Computed values

Within r2SCAN+U, MgFeTi$_{4}$O$_{10}$ (Amm2, no. 38) is found to have a magnetization M of 0.00 μB/atom.
KSmB12 (Fm-3m) was studied in DFT-PBEsol (remark: 4f moments left out), where its magnetization M equals 0.00 μB/atom.